DFT results

* Cu2Sb2Se5 (P-3m1), two-dimensional crystal, number of layers: 2: PBEsol+D3(BJ) electronic density of states near the Fermi level (within about 0.2 eV) 0.596 states/eV per atom
* NiSeS (P21/c), (001)-oriented surface, 11.4 Å thick film: PBEsol electronic density of states near the Fermi level (within about 0.2 eV) 0.694 states/eV per atom
* NbSnPtS6 (Cm), two-dimensional crystal, 1-layer slab: PBE electronic density of states near the Fermi level (within about 0.2 eV) 0.356 states/eV per atom
* rock-salt lanthanum monosulfide (Fm-3m), (001)-oriented surface, 11.6 Å thick film: PBEsol electronic density of states near the Fermi level (within about 0.2 eV) 0.559 states/eV per atom
* AlB2-type titanium diboride, (11-20)-oriented surface, 10.6 Å thick film: PBEsol electronic density of states near the Fermi level (within about 0.2 eV) 0.452 states/eV per atom
* TiNbRuAl2 (I4mm): LDA electronic density of states near the Fermi level (within about 0.2 eV) 0.739 states/eV per atom
* 1T-Nb2CS2, two-dimensional crystal, 1-layer slab: PBE+D3(BJ) electronic density of states near the Fermi level (within about 0.2 eV) 0.287 states/eV per atom
* NbSe2 (P63/mmc): PBE electronic density of states near the Fermi level (within about 0.2 eV) 0.856 states/eV per atom
* NiAl4 (R-3m): PBE electronic density of states near the Fermi level (within about 0.2 eV) 0.387 states/eV per atom
* VRuO4 (Cmmm), (010)-oriented surface, 13.3 Å thick film: PBE electronic density of states near the Fermi level (within about 0.2 eV) 0.703 states/eV per atom
* ordered W0.6Mo0.4, (100) slab, slab thickness ca. 13 Å, Miller indices {211} referred to the underlying cubic lattice: WC electronic density of states near the Fermi level (within about 0.2 eV) 0.765 states/eV per atom
* β-tin silicon (I41/amd), (001)-oriented surface, 4.6 Å thick film: PBEsol electronic density of states near the Fermi level (within about 0.2 eV) 0.424 states/eV per atom